First-principles data

PBE0 predicts that monoclinic Sb2NbVO10 in Pm has a calculated energy band gap of 3.07 eV.
LDA predicts that the trigonal PdNiSi (11-20) surface in P3m1 (5.9 Å film) (remark: doubtful: it includes the strain energy of another functional's geometry) has a specific surface energy of 2.04 J/m2.